When a neutral O vacancy in Mn3(PO4)2 (P21/c) (site 4e at 0.13 0.71 0.14, O-rich) is calculated with r2SCAN+U, the total magnetic moment change ΔM is 0.0 μB.